Simulation summary

Crystal, Symmetry, Theory, Result, measured
MgY4S2, Cmcm, DFT (PBEsol), ρ_calc 4.27 g/cc; energy relative to competing phases 34 meV atom⁻¹; N(E_F) 0.81 per eV per atom, -
Ag3BiSe4, C2/m, r²SCAN+rVV10, ρ_calc 7.75 g/cc; energy relative to competing phases 27 meV atom⁻¹; E_coh per atom 3.03 eV/atom; N(E_F) 0.38 per eV per atom, -
Ti2N, P4/mmm, DFT (r2SCAN), ρ_calc 4.94 g/cc; energy relative to competing phases 112 meV atom⁻¹; E_coh per atom 6.06 eV/atom; N(E_F) 0.52 per eV per atom, Ti2N (P42/mnm): density = 4.913 g/cm³ (X-ray density)
YPSe4, P-1, optB86b-vdW, ρ_calc 4.53 g/cc; energy relative to competing phases 24 meV atom⁻¹, -
YCa7F16, Fm-3m, PBE0, ρ_calc 3.39 g/cc; energy relative to competing phases 65 meV atom⁻¹, -
RbCd2Cl5, Cmcm, r²SCAN+rVV10, ρ_calc 3.84 g/cc; energy relative to competing phases 31 meV atom⁻¹; E_coh per atom 2.90 eV/atom, -
AlCa2F7, Pnma, DFT (r2SCAN), ρ_calc 3.12 g/cc; energy relative to competing phases 1 meV atom⁻¹; E_coh per atom 5.48 eV/atom, -
1T-molybdenum(IV) sulfide, -, optB86b-vdW, ρ_calc 5.02 g/cc; energy relative to competing phases 270 meV atom⁻¹; N(E_F) 0.42 per eV per atom, "MoS2 (molybdenite, P63/mmc): density = 4.92 g/cm³"
brannerite-type CdV2O6, C2/m, DFT (r2SCAN), ρ_calc 4.80 g/cc; energy relative to competing phases -11 meV atom⁻¹; E_coh per atom 5.35 eV/atom, "density = 4280 kg/m³, or 4.28 g/cm³"
LiLaCuGe2, I-4m2, DFT (r2SCAN), ρ_calc 6.31 g/cc; energy relative to competing phases -6 meV atom⁻¹; E_coh per atom 4.08 eV/atom; N(E_F) 0.28 per eV per atom, -
Hf2MoC3, P-3m1, DFT-LDA, ρ_calc 12.07 g/cc; energy relative to competing phases 82 meV atom⁻¹; N(E_F) 0.25 per eV per atom, -
CrSc3O6, R-3, r²SCAN+U, ρ_calc 4.14 g/cc; energy relative to competing phases -7 meV atom⁻¹, -